AlPSe2S2 (space group #16) / r²SCAN+rVV10 / formation energy per atom -0.5 eV per atom
CaLaCrVO6 (space group #7) / r²SCAN+U, with HSE06's ε∞ / maximum zone-center phonon frequency with LO-TO splitting 769 cm^-1 / 1/ε∞ − 1/ε_0 0.1536